Simulation summary

crystal & method & remark & thermochemical threshold energy at 0 K [eV] \\
\hline
gas-phase ion-pair formation e⁻ + AsMe2(OiPr) → AsMe(OiPr)⁺ + CH3⁻ + e⁻ & B2GP-PLYP-D3(BJ)//ωB97X-D3(BJ) & not checked against measurements & 9.73 \\